DFT results

According to LDA, Cd3Hg2STe4 in Cm has an E_mix (ref. Hg5STe4 and Cd5STe4, both Imm2) of 5.381 meV per atom.